{"formula": "GaLuO₃", "sg": "Cm, #8", "case": "neutral Lu monovacancy (6-fold site), simulation box of 30 atoms", "xc": "DFT-PBEsol", "mean radial shift ⟨Δr⟩ of the defect's first neighbours (negative if inward) [Å]": 0.195, "displacement d_max of the most displaced host atom [Å]": 0.369}
{"formula": "SrCuSb", "sg": "P63/mmc", "case": "(11-20) surface, 4.5 Å film", "xc": "DFT-PBE", "CBM depth below vacuum [eV]": 2.7}
{"formula": "ordered YScAl₀.₅In₀.₅N₃", "sg": "P2/m, #10", "xc": "DFT-PBEsol", "remark": "doubtful", "hole effective mass (harmonic mean over directions) [mₑ]": 0.468}
{"formula": "ordered AgCl₀.₅Br₀.₅", "sg": "R3̄m, #166", "case": "(112̄0) surface, thickness t = 5.9 Å", "xc": "DFT-PBEsol", "IP [eV]": 5.5}
{"formula": "Ga₂Se₂S", "sg": "P1, #1", "case": "neutral S monovacancy (site 2 of 2), simulation box of 30 atoms", "xc": "HSEsol", "calculated maximum gap around the Fermi energy [eV]": 2.114, "calculated ε(lowest unoccupied) − ε(highest occupied) [eV]": 2.114}
{"formula": "WC-type molybdenum mononitride", "case": "(112̄0) surface, thickness t = 7.2 Å", "xc": "DFT-PBEsol", "workfunction [eV]": 4.5, "experimental value": "MoN (phase not stated): work function 5.33 eV (capacitor top electrode material)"}
{"formula": "BiSbS3", "sg": "R3m", "xc": "PBE+D3(BJ)", "ΔE_f [eV per atom]": -0.4}
{"formula": "anhydrite (anhydrous calcium sulfate)", "sg": "Cmcm, #63", "case": "In substitutional on Ca, 1 out of 8", "xc": "DFT-r2SCAN", "ΔE_sub [eV]": 6.4}
{"formula": "ordered Ge₀.₁Si₀.₉", "sg": "Cm, #8", "case": "In substitutional on Si (site 1 of 9), 1 out of 27", "xc": "DFT-PBEsol", "a-axis lattice constant [Å]": 12.89, "b lattice parameter [Å]": 3.868, "cell parameter along the c axis [Å]": 9.502, "average of the 4 shortest interatomic distances from the doping site [Å]": 2.536, "change in cell volume per atom [%]": 1.800}
{"formula": "Ti2CN", "sg": "R-3m", "case": "(11-20) surface, 6.0 Å film", "xc": "PET-OMAD-S (machine-learned potential)", "surface energy σ [J/m²]": 3.5}
{"formula": "NaAlSSe", "sg": "R3m, #160", "xc": "DFT (LDA)", "ΔE_f [eV per atom]": -1.2}
{"formula": "ordered In₀.₅Ga₀.₅As₀.₅Sb₀.₅", "sg": "Pmm2, #25", "case": "Al substitutional on Ga, 1 out of 8", "xc": "DFT-PBEsol", "remark": "doubtful", "ΔE_sub [eV]": -0.1}